non-crystalline SiO2 with 4.1 surface OH groups per square nanometer, dicarbonyl(cyclopentadienyl)(ethyl)ruthenium adsorbed on a full inhibitor layer of acetic acid (bound by AcOH + OH* → C2H3O2* + H2O; 3.4 per nm²), 1.45 nm² cell
functional: HSE06-D3(BJ)//r2SCAN+rVV10
remark: not checked against measurements; one patch of a glass that a learned potential made; the slab has a lower form
molecular ΔE_ads (negative for binding): -0.75 eV

non-crystalline HfO2 with 6.7 surface OH groups per square nanometer, tris(methylcyclopentadienyl)yttrium adsorbed on a full inhibitor layer of butanethiol (bound by BuSH + OH* → C4H9S* + H2O; 3.3 per nm²), 1.19 nm² cell
functional: HSE06-D3(BJ)//r2SCAN+rVV10
remark: not checked against measurements; crowded by its periodic images; one patch of a glass that a learned potential made
molecular ΔE_ads (negative for binding): -0.92 eV

TiN (100), bare, bis(acetylacetonato)dioxomolybdenum adsorbed on a full inhibitor layer of butanethiol (bound by BuSH → C4H9S* + ½ H2; 5.6 per nm²), 1.78 nm² cell
functional: optB88-vdW//r2SCAN+rVV10
remark: not checked against measurements; its electronic state is in doubt; the reference layer relaxed to a lower form
molecular ΔE_ads (negative for binding): -0.83 eV

pristine W(110), H2 adsorbed on a full inhibitor layer of aniline (bound by aniline → C6H6N* + ½ H2; 2.7 per nm²), 1.48 nm² cell
functional: r2SCAN+rVV10
remark: this method missed its lab check on layers' densities and losses
molecular ΔE_ads (negative for binding): -0.07 eV

pristine Cu(111), H2O adsorbed on a full inhibitor layer of isopropanol (bound by iPrOH → C3H7O* + ½ H2; 3.4 per nm²), 1.48 nm² cell
functional: r2SCAN+rVV10
remark: this method missed its lab check on layers' densities and losses
molecular ΔE_ads (negative for binding): -0.39 eV

Ru(0001) at full monolayer H* coverage on fcc sites, bis(cyclopentadienyl)ruthenium adsorbed, 1.01 nm² cell
functional: optB88-vdW//r2SCAN+rVV10
remark: not checked against measurements
molecular ΔE_ads (negative for binding): -0.67 eV